Q: What does r²SCAN give for the (111) surface of Tm4NiTl (F-43m) (no spin)?
A: The surface energy is 1.11 J/m².

Q: What does phonons alone in r2SCAN, at 300 K give for Na3Ba2Cu2 (Cmmm, orthorhombic)?
A: The mean free path of electrons at 300 K in r2SCAN, with any correction for spin-orbit coupling is 7.7 nm and the phonon-limited resistivity at 300 K in r2SCAN, with any correction for spin-orbit coupling is 44.21 μΩ cm.

Task: estimate the r2SCAN+rVV10 result for the Zn5Al2S8 (112) surface (I-4m2, tetragonal).
Answer: surface energy 0.68 J/m²

Q: What does r2SCAN+rVV10 give for the La4SnBi2 (001) surface (I-42d, tetragonal)?
A: The surface energy is 0.94 J/m².

Q: What does PBEsol give for Nb5Sb4 (I4/m, tetragonal)?
A: The shear modulus is 61 GPa and the Young's modulus is 155 GPa.

Task: estimate the HSE06 result for Gd2Ti2O5Te2 (I4/mmm, tetragonal).
Answer: volume 18.8 Å³ per atom

Q: What does r2SCAN+U give for ScV2O6 (P2_1, monoclinic) (remark: the magnetic order is undecided)?
A: The magnetic moment is 0.11 μB per atom.

Q: What does r2SCAN+rVV10 give for Li2CdGeO4 (Pmn2_1, orthorhombic)?
A: The density is 4.77 g/cm³, the energy above competing phases is -2 meV/atom and the cohesive energy is 4.47 eV/atom.